## Fe4PtNi intermetallic [#47], (110)-oriented surface, 6.2 Å thin film
hybrid DFT (HSE06) results
magnetic moment: 2.28 μB per atom

## MnCo10Ni [Pmm2]
DFT (PBEsol) results
remark: doubtful
magnetic moment: 1.13 μB per atom

## Ru2CoAl3 [P4/mmm], (101) surface, 8.4 Å film
HISS results
magnetic moment: 0.34 μB per atom

## CaFeSn3 intermetallic [#107], (100)-oriented surface, 7.1 Å thin film
hybrid DFT (HSE06) results
remark: doubtful: the cells may differ in a second way, such as a distortion that only some of them made, so their differences needn't come from the stated change
magnetic moment: 0.57 μB per atom

## Ce2In intermetallic [#194], (11-20)-oriented surface, 5.4 Å thin film
DFT (PBEsol) results
remark: doubtful
magnetic moment: 0.16 μB per atom

## TiNbO4 [Pmma]
DFT (r2SCAN) results
magnetic moment: 0.16 μB per atom

## Fe2Ru3Co4Ni intermetallic [#6]
PBEsol+SOC results
magnetic moment: 0.99 μB per atom

## MnZnSnAgSe4 [#5]
hybrid DFT (HSE06) results
magnetic moment: 0.50 μB per atom

## Fe2Co3Pd3 [P-1]
DFT (r2SCAN) results
remark: doubtful: it relaxed to a cell whose proportions differ from the given one's by over 8%
magnetic moment: 1.62 μB per atom

## MnFe5Ni4 intermetallic [#99], (110)-oriented surface, 6.9 Å thin film
DFT (PBEsol) results
magnetic moment: 1.95 μB per atom

## Rb2P2MnS6(010) slab [#14], 18.3 Å thin film
hybrid DFT (HSE06) results
magnetic moment: 0.45 μB per atom

## manganese aluminum oxide Mn2AlO6, (10-10) film, thickness ≈ 8 Å, indices referred to the ordered cell, Zn substituted for the outermost Mn
DFT (PBEsol) results
magnetic moment: 0.00 μB per atom

## Co3AuSn2 intermetallic [#164], (10-10)-oriented surface, 11.2 Å thin film
DFT (LDA) results
magnetic moment: 0.41 μB per atom

## calcium cobalt nickel oxide Ca4Co3NiO4 [#69]
DFT (r2SCAN) results
magnetic moment: 0.25 μB per atom

## Zr5Fe4Co intermetallic [#123], (110)-oriented surface, 8.9 Å thin film
DFT (r2SCAN) results
magnetic moment: 0.47 μB per atom

## EuH2 [Pnma], (001) surface, 6.9 Å film
BEEF-vdW results
magnetic moment: 2.33 μB per atom

## vanadium oxide VO2, (110) film, approximately 13 Å thick
DFT (r2SCAN) results
magnetic moment: 0.33 μB per atom

## Sc5CoAg4 intermetallic [#123], (110)-oriented surface, 9.2 Å thin film
hybrid DFT (HSE06) results
magnetic moment: 0.05 μB per atom

## Rh2CoAl3 intermetallic [#123], (110)-oriented surface, 8.3 Å thin film
LDA (VWN) results
magnetic moment: 0.00 μB per atom

## RuCo3Cu [R3m], (11-20) surface, 5.1 Å film
DFT (PBEsol) results
magnetic moment: 1.04 μB per atom

## barium manganese iron arsenide BaMnFeAs2 [#119]
hybrid DFT (HSE06) results
magnetic moment: 1.40 μB per atom

## MnBaPF [#129]
hybrid DFT (HSE06) results
magnetic moment: 1.25 μB per atom

## CrLiGe2O6 [#15]
PBEsol+SOC results
magnetic moment: 0.30 μB per atom

## CoPtNi2 [I-4m2], (100) surface, 5.4 Å film
hybrid DFT (HSE06) results
remark: doubtful: the run may have ended in a false, metastable or unconverged electronic or spin state
magnetic moment: 1.16 μB per atom

## chromium rhodium arsenide CrRhAs [#189], (10-10)-oriented surface, 5.5 Å thin film
AM05 results
remark: not the ground state
magnetic moment: 1.23 μB per atom

## CrMoRu6Al4 intermetallic [#38]
WC results
magnetic moment: 0.13 μB per atom

## Na3SbCo2O6(010) slab [#12], 9.1 Å thin film
HISS results
magnetic moment: 0.50 μB per atom

## cerium palladium phosphide CePdP [#194]
hybrid DFT (HSE06) results
magnetic moment: 0.34 μB per atom

## scandium manganese gallium carbide Sc2Mn2Ga2C [#12], (100)-oriented surface, 4.3 Å thin film
r²SCAN+rVV10 results
magnetic moment: 1.09 μB per atom

## NpSeO5 [#11]
HSE06+D3(BJ) results
magnetic moment: 0.14 μB per atom

## Ir2Co5 [C2/m]
DFT (PBEsol) results
remark: doubtful: two programs disagree under PBEsol
magnetic moment: 0.61 μB per atom

## hafnium titanium vanadium selenide HfTiVSe6 [#8], sheet, layer count 1
r²SCAN+D3(BJ) results
magnetic moment: 0.15 μB per atom